Calculated properties

At the HSE level, GaAlPSb (Pmc21) shows a lowest optical phonon at the zone centre (negative if imaginary) of 58.16 cm⁻¹.